(111)-cut slab of cubic HfO2 (P-43m) with 5 cationic layers and vacuum on both sides, at -1.5% biaxial strain, bare, held to its symmetry by r2SCAN+rVV10 (remark: not checked against measurements; keeps its phase only while its symmetry is held) -> effective co-ordination number of cation layer 1, counting inwards from the face with positive bound polarisation charge 6.7, effective co-ordination number of cation layer 2, counting inwards from the face with positive bound polarisation charge 7.5, effective co-ordination number of cation layer 3, counting inwards from the face with positive bound polarisation charge 7.4, effective co-ordination number of cation layer 4, counting inwards from the face with positive bound polarisation charge 7.5, effective co-ordination number of cation layer 5, counting inwards from the face with positive bound polarisation charge 6.7
isolated slab with 6 metal-atom layers built from bulk P42/nmc Hf0.5Zr0.5O2 in the (001) orientation, orientation referred to a 3.6 Å × 3.6 Å × 5.2 Å cell, cation planes alternately Hf and Zr, 2 surface O replaced 1:1 with NH per 26 Å² on each face by r2SCAN+rVV10 (remark: not checked against measurements; it may have no barrier to the lower form; only metastable) -> eff. coordination no., cation layer 1 from the surface, avg. of both faces 5.0, eff. coordination no., cation layer 2 from the surface, avg. of both faces 6.3, eff. coordination no., cation layer 3 from the surface, avg. of both faces 6.5
free-standing ZrO2 slab (parent phase: monoclinic P21/c, orientation: (001), cation layers: 6), 1 O replaced by NH on each surface per 27 Å² cell by r2SCAN+rVV10 (remark: not checked against measurements) -> eff. coordination no., cation layer 1 from the surface, avg. of both faces 4.9, eff. coordination no., cation layer 2 from the surface, avg. of both faces 6.3, eff. coordination no., cation layer 3 from the surface, avg. of both faces 6.5
isolated TiO2(110) slab of 12 cation layers cleaved from bulk anatase (I41/amd), uncovered surfaces by r2SCAN+rVV10 (remark: not checked against measurements) -> eff. coordination no., cation layer 1 from the surface, avg. of both faces 4.0, eff. coordination no., cation layer 2 from the surface, avg. of both faces 5.4, eff. coordination no., cation layer 3 from the surface, avg. of both faces 5.9, eff. coordination no., cation layer 4 from the surface, avg. of both faces 5.9, eff. coordination no., cation layer 5 from the surface, avg. of both faces 5.9, eff. coordination no., cation layer 6 from the surface, avg. of both faces 5.9